DFT results

Formula & System & Method & Remark & Result \\
\hline
unpassivated silicon (100) in the p(2×2) tilted-dimer structure & surface Si atom (bonded to 3 Si, and to O of the adsorbate; 0.3 Å below the adsorbate-free surface's top heavy atom; one of 2 alike) beside reacted MoO2Cl2 (split into ClMoO2 (on Si) and Cl (on Si)), coverage 0.85 × 10¹⁴ cm⁻² & HSE06 ΔSCF on r2SCAN+rVV10 geometries & its lab check passed, but had no case like this; other products may be lower & Si 2p3/2 core ionization energy (relative to the vacuum level of the surface with no adsorbate, calibrated using one experimental peak) 105.04 eV; Si 2p3/2 binding energy shift relative to the substrate peak 0.75 eV \\
clean ($\bar{1}$11) face of HfO$_{2}$ in the monoclinic phase & Si atom (bonded to H and 3 C) of intact adsorbed SiHMe3, coverage 0.76 × 10¹⁴ cm⁻² & PBEsol ΔSCF on r2SCAN+rVV10 geometries & its lab check passed, but had no case like this & Si 2p3/2 core ionization energy (relative to the vacuum level of the surface with no adsorbate, calibrated using one experimental peak) 105.98 eV \\
bare (10$\bar{1}$0)-oriented β-Si$_{3}$N$_{4}$ surface & surface Si atom (bonded to 3 N, and to Cl of the adsorbate; 0.4 Å above the adsorbate-free surface's top heavy atom; Si-N 1.70 to 1.73 Å, Si-adsorbate Cl 2.04 Å) beside reacted SiCl4 (split into Cl2Si (on N) and 2 × Cl (on Si)), coverage 0.76 × 10¹⁴ cm⁻² & PBEsol ΔSCF on r2SCAN+rVV10 geometries & its lab check passed, but had no case like this; other products may be lower & Si 2p3/2 core ionization energy (relative to the vacuum level of the surface with no adsorbate, calibrated using one experimental peak) 107.78 eV; Si 2p3/2 binding energy shift relative to the substrate peak 0.51 eV \\